Calculations on Co1 Mn1 P2 Sr1 (I-4m2) with DFT-PBEsol yield a unit-cell edge length a of 3.780 Å, a c lattice constant of 11.19 Å, a ρ of 5.471 g/cm³ and a mean nearest-neighbour distance of 2.384 Å.

Calculations on Al1 Au1 S2 (P42/m) with rev-vdW-DF2 (remark: without LO-TO splitting) yield a highest Γ-point phonon frequency of 487 cm-1.

With rMS-RPBEl, we obtain for GaAl4N5 (I-4) a formation energy per atom of -1.10 eV per atom.

Calculations on Mg3NSb (Pm-3m) (at 15 GPa) with MACE-MPA-0+D3(BJ) (machine-learned potential) yield a cell volume per atom of 14.2 Å^3/atom.